When COS (space group R3m, #160) (P = 6 GPa) is calculated with DD-r²SCANH, the theoretical E$_g$ (direct) is 6.935 eV.
When Zn$_6$S$_2$Te$_3$Se (space group P1, #1) (P = 1 GPa) is calculated with GLLB-SC, the orientationally averaged effective hole mass (harmonic average) is 0.318 m_e.
We ran r2SCAN meta-GGA on BaIr (space group R$\bar{3}$m, #166) and found that its density of electronic states g(E) within roughly 0.2 eV on either side of the Fermi level is 1.333 states/eV per atom and its average Fermi velocity is 2.837 10⁵ m/s.
When Ca3CuN2O (space group P4/mmm) (+1% uniaxial strain along [001]) is calculated with DFT-LDA, the density of electronic states g(E) within roughly 0.2 eV on either side of the Fermi level is 0.491 states/eV per atom, the E(ε) − E(0) is 1.092 meV/atom and the uniaxial stress σ (positive in tension) is 2.404 GPa.
When MnFeAu$_4$Pd$_3$ (space group P1, #1) is calculated with r2SCAN meta-GGA, the theoretical band gap is 0.0 eV.
When Sc2W2BC2 (space group P1) (+1.6% biaxial strain in the (001) plane, other dimensions held) is calculated with HSE03, the theoretical band gap is 0.0 eV.
When Pb$_7$SnSe$_8$ (space group Fm$\bar{3}$m, #225) is calculated with r2SCAN meta-GGA, the shear modulus (VRH average) is 29.82 GPa, the polycrystalline Young's modulus (Hill) is 75.05 GPa, the C$_{11}$ is 129.0 GPa, the C$_{12}$ is 13.14 GPa and the C$_{44}$ is 18.47 GPa.
When Ba4Mg4AsP3O2 (space group Amm2) (-4.5% biaxial strain in the (010) plane) is calculated with HSE06 hybrid DFT, the a is 5.874 Å, the cell parameter along the b axis is 6.185 Å, the lattice constant c is 15.98 Å, the calculated density is 4.841 g/cc, the average nearest-neighbor distance is 2.482 Å and the shortest O–neighbor distance in the first coordination shell is 2.132 Å.
When Ti4NbC3N2 (space group R-3m) is calculated with SevenNet-0 (machine-learned potential), the bulk elastic modulus is 276 GPa.
When TiNb$_6$C$_2$N$_5$ (space group Imm2, #44) is calculated with DFT-LDA (remark: doubtful: it includes the strain energy of another functional's geometry), the formation energy per atom is -1.4 eV per atom.
We ran DFT (PBEsol) on Mn2AlB2 MAB phase (space group Cmmm) and found that its longest Al–neighbour distance in the first coordination sphere is 2.261 Å.
When ZrCu$_2$Sn (space group P6$_3$/mmc, #194) is calculated with r2SCAN meta-GGA, the density of electronic states g(E) within roughly 0.2 eV on either side of the Fermi level is 0.206 states/eV per atom.
When ordered Hg$_{0.75}$Zn$_{0.25}$Se (space group Amm2, #38) (ε$_{biax}$ = +1% in the (100) plane) is calculated with HSE06 hybrid DFT, the theoretical E$_g$ (direct) is 0.228 eV.
We ran DFT (PBEsol) on MnPdSb$_4$ (space group P2/m, #10) (parallel spins) and found that its a is 5.807 Å, its cell parameter along the b axis is 3.339 Å, its lattice constant c is 6.628 Å, its calculated density is 8.377 g/cc and its average nearest-neighbor distance is 2.581 Å.
We ran MACE-MPA-0 (machine-learned potential) on ZrCo$_5$ (space group Cmmm, #65) and found that its bulk elastic modulus is 184 GPa.
We ran r2SCAN meta-GGA on Ba$_3$SrTa$_4$Ir$_4$ (space group I4mm, #107) and found that its theoretical band gap is 0.0 eV.
We ran mBJ on ordered AlP$_{0.625}$As$_{0.375}$ (space group Amm2, #38) (lattice parameters set to Al$_8$P$_5$Sb$_3$ values) and found that its orientationally averaged effective hole mass (harmonic average) is 0.364 m_e.
When La4SnAsTe2 (space group P2/m) (on the lattice of La4GeAsTe2) is calculated with r²SCAN+rVV10, the density of electronic states g(E) within roughly 0.2 eV on either side of the Fermi level is 0.320 states/eV per atom.
We ran rVV10 on BiSb3P4Se4 (space group P1) (remark: without LO-TO splitting) and found that its ω$_{max}$(Γ) is 374 1/cm.
We ran r2SCAN meta-GGA on VS$_2$ (space group P4$_2$/mnm, #136) and found that its density of electronic states g(E) within roughly 0.2 eV on either side of the Fermi level is 0.827 states/eV per atom.
When Li$_7$TaO$_6$ (space group R3, #146) is calculated with mBJ, the theoretical E$_g$ (direct) is 6.108 eV.
We ran r2SCAN meta-GGA on Nb$_2$TaSiGe$_5$ (space group C2, #5) and found that its average nearest-neighbor distance at the 10-coordinate Ta site is 2.781 Å.
We ran r2SCAN meta-GGA on K2HgSiTe4 (space group I-42m) and found that its theoretical band gap is 1.1 eV.
We ran DFT (PBEsol) on MnFe$_5$CoGe (space group P2/m, #10) (+3% biaxial strain in (100), no Poisson relaxation) and found that its magnetic moment per atom is 1.8 μ_B/atom.